gas-phase dissociation AlMe3(C2H4) → AlMe3 + C2H4 / r2SCAN-D4//ωB97X-D3(BJ) (remark: not checked against measurements) / BDE(0 K): 0.33 eV